Calculated properties

tetragonal MgHf4Rh5 (No. 123) by r²SCAN => spectral extent of optical hyperbolicity 0.00 eV, avg. Im ε_inter for λ from 800 to 2500 nm 32
hexagonal SrNiCuSi (No. 187) by r²SCAN => interband part of Im ε(ω) at a photon energy of 0.5 eV 37, interband part of Im ε(ω) at a photon energy of 0.75 eV 26, interband part of Im ε(ω) at a photon energy of 1 eV 14, interband part of Im ε(ω) at a photon energy of 1.25 eV 10, interband part of Im ε(ω) at a photon energy of 1.5 eV 12, interband part of Im ε(ω) at a photon energy of 2 eV 8.1
MnZn5 (Cm) by r²SCAN => largest sphere-integrated spin magnetisation 3.66 μB
tetragonal MnNi9Sn2 (No. 123) by r²SCAN (remark: metallic, and in good metals electrons carry most of the heat) => bulk-to-shear modulus ratio 2.13, longitudinal sound velocity 5.64 km/s, vt 3.03 km/s, Debye-averaged speed of sound 3.38 km/s, characteristic Debye temperature Θ 438 K, κ_min 1.2 W/m-K